formula & space group & theory & D$_{calc}$ [g cm⁻³] & formation energy with respect to competing phases [meV/atom] & cohesive energy of the solid [eV per atom] & total DOS at the Fermi energy [per eV per atom] \\
\hline
Sr$_2$Mg$_3$AgAs$_4$ (strontium magnesium silver arsenide) & P3m1, trigonal & r²SCAN & 4.40 & 48 & 3.27 & 0.27 \\